Within MACE-MPA-0+D3(BJ) (machine-learned potential), the copper chloride CuCl₃ (space group C2/m) (-1.2% uniaxial strain along [001]) is found to have a maximum phonon frequency at Γ (simulation cell) of 265.2 cm⁻¹, an elastic strain energy of 0.097 meV atom⁻¹ and a uniaxial stress (tension positive) of -0.129 GPa.